- hydroxylated monoclinic HfO2(-111), with 2.3 terminal OH, 2.3 bridging OH and 2.3 H2O per nm², Cl atom (bonded to Hf of the surface; accepting an H bond from O; Cl-surface Hf 2.56 Å) of reacted Si2Cl6 (split into Cl4Si2 (on O) and 2 × Cl (on Hf)), coverage 0.76 per nm²: r²SCAN ΔSCF on r²SCAN+rVV10 geometries (remark: not checked against measurements; other products may be lower) EB(Cl 2p3/2) − EB(Cl 2p3/2, Cl bonded to Si in Si2Cl6 gas) -3.82 eV, initial-state contribution to the chlorine 2p3/2 chemical shift from chlorine bonded to silicon in Si2Cl6 vapour -2.55 eV, final-state term of ΔBE(Cl 2p3/2) vs. gas-phase Si2Cl6 (reference Cl bonded to Si) -1.27 eV